Q: What does GGA-PBEsol give for Ta3VS10 [Amm2] (remark: doubtful)?
A: The electron effective mass m* is 2.11 m_0.

Q: What does GGA-PBEsol give for orthorhombic Co3Ir [Cmmm] (-1.5% biaxial strain in the (001) plane)?
A: The calculated electronic band gap is 0.0 eV.